monoclinic Y2NiCu (space group P21/m)
functional: DFT-r2SCAN
interband imaginary permittivity ε″ at 3 eV: 9.5
interband imaginary permittivity ε″ at 5 eV: 5.1

monoclinic Zr4PS5 (space group C2/m)
functional: DFT-r2SCAN
interband imaginary permittivity ε″ at 0.5 eV: 7.4
interband imaginary permittivity ε″ at 0.75 eV: 4.9
interband imaginary permittivity ε″ at 1 eV: 11
interband imaginary permittivity ε″ at 1.25 eV: 8.6
interband imaginary permittivity ε″ at 1.5 eV: 11
interband imaginary permittivity ε″ at 2 eV: 9.1